{"compound": "trigonal Sn2InTe3", "space_group": "P-3m1, no. 164", "system": "(11-20) facet, d_slab = 6.6 Å", "method": "r2SCAN", "surface energy σ [J/m^2]": 0.3}
{"compound": "tetragonal Sn3In5Cu4", "space_group": "I-42m, no. 121", "method": "HSE12s", "average DOS within approximately ±0.4 eV of the Fermi level [states/eV per atom]": 0.304}
{"compound": "monoclinic Cu2Ge3O8", "space_group": "C2/m, no. 12", "system": "(100) facet, d_slab = 4.8 Å", "method": "PBEsol", "remark": "not the ground state", "calculated VBM–CBM gap [eV]": 0.0}
{"compound": "Au3Ag12Cu", "space_group": "P4/mmm", "system": "Ni substituting for Au (site 1 of 2), 1 in 6", "method": "HSE06", "substitutional energy [eV]": 1.2}
{"compound": "U2Ni2In", "space_group": "P4/mbm", "system": "(100) surface, 11.2 Å film", "method": "PBEsol+SOC", "remark": "doubtful", "net magnetization [μ_B/atom]": 0.4}
{"compound": "Ag2Cd2Ga2TeSe5", "space_group": "P1", "method": "PBEsol", "volume per atom [A^3/atom]": 27}
{"compound": "orthorhombic MoZr2Ge6", "space_group": "C222, no. 21", "system": "(001) facet, d_slab = 13.7 Å", "method": "HSE06", "calculated VBM–CBM gap [eV]": 0.0}
{"compound": "stannite-type SnZnCu2Se4", "system": "Mn incorporated on the Cu sublattice, substitution level 1/8", "method": "LDA", "remark": "doubtful: it includes the strain energy of another functional's geometry", "substitutional energy [eV]": 0.5}
{"compound": "CsKSeF6", "space_group": "P312", "system": "neutral Li interstitial, 27-atom cell", "method": "AM05", "total spin magnetic moment of the cell [μB]": 1, "maximum local spin moment [μB]": 0.185}
{"compound": "tetragonal YLa4Ca", "space_group": "P4/mmm, no. 123", "system": "(110) facet, d_slab = 10.4 Å", "method": "HSE06", "average DOS within approximately ±0.2 eV of the Fermi level [states/eV per atom]": 1.200}
{"compound": "Cu2Co2TiSnSe8", "space_group": "C2/m", "method": "r2SCAN", "average DOS within approximately ±0.4 eV of the Fermi level [states/eV per atom]": 0.311}
{"compound": "monoclinic Ni5As", "space_group": "C2/m, no. 12", "system": "(110) facet, d_slab = 4.1 Å", "method": "LDA (VWN)", "calculated VBM–CBM gap [eV]": 0.0}
{"compound": "GaSb", "space_group": "P42/mnm", "system": "(001) surface, 4.3 Å film", "method": "HSE06", "electron affinity χ [eV]": 3.7, "measured": "GaSb (cubic, F-43m): electron affinity 4.06 eV (300 K)"}
{"compound": "tetragonal Mo2W5Ta", "space_group": "I4/mmm, no. 139", "system": "neutral Mo-on-Ta antisite, 32-atom supercell, referenced to the pure elements", "method": "r²SCAN+SOC", "E_form [eV]": 0.4}
{"compound": "Mg2CdZn5O8", "space_group": "P3m1", "system": "neutral Cd-on-Mg antisite (site 2 of 2), 48-atom cell", "method": "r2SCAN", "calculated max. energy gap near E_F [eV]": 0.702, "calculated gap between the highest occupied and lowest unoccupied levels [eV]": 0.702}
{"compound": "monoclinic Al3In3As4Sb2", "space_group": "P2, no. 3", "system": "Cd incorporated on the In sublattice (next to 2 As and 2 Sb), substitution level 1/6", "method": "HSE06", "remark": "doubtful", "substitutional energy [eV]": 0.8}
{"compound": "tetragonal Ni2RhIr", "space_group": "I-4m2, no. 119", "system": "(100) facet, d_slab = 3.6 Å", "method": "r2SCAN", "electron work function [eV]": 5.2}
{"compound": "orthorhombic Al5Cu2CoRh2", "space_group": "Amm2, no. 38", "system": "(010) facet, d_slab = 8.3 Å", "method": "HSE06", "calculated VBM–CBM gap [eV]": 0.0}
{"compound": "Ta3AlC", "space_group": "Cmcm", "method": "SG4", "remark": "doubtful: it includes the strain energy of another functional's geometry", "ΔH_f [eV per atom]": -0.5}
{"compound": "orthorhombic Ru5La2Si4", "space_group": "Fmmm, no. 69", "system": "Au incorporated on the Ru sublattice (site 2 of 3), Au doping level: 5%", "method": "r2SCAN", "average DOS within approximately ±0.4 eV of the Fermi level [states/eV per atom]": 0.341}
{"compound": "La2Pt4NiGa3", "space_group": "C222", "method": "r²SCAN+SOC", "average DOS within approximately ±0.4 eV of the Fermi level [states/eV per atom]": 0.604}
{"compound": "cubic Y4Sb3", "space_group": "I-43d, no. 220", "system": "In incorporated on the Sb sublattice, substitution level 1/12", "method": "PET-OMAD-S (machine-learned potential)", "substitutional energy [eV]": 1.3}
{"compound": "Ca3N2", "space_group": "C2/m", "system": "(100) surface, 12.1 Å film", "method": "HSE12s", "calculated minimum direct band gap [eV]": 1.232, "measured": "bulk Ca3N2 (α, anti-bixbyite, Ia-3): band gap 1.55 eV"}
{"compound": "TiCr2TeS5", "space_group": "Cm", "method": "rVV10", "crystal density [g/cm3]": 4.011, "mean NN distance [Å]": 2.380, "lattice parameter a [Å]": 13.27, "b-axis lattice constant [Å]": 3.417, "unit-cell edge length c [Å]": 8.423, "β (conventional cell) [deg]": 107.6}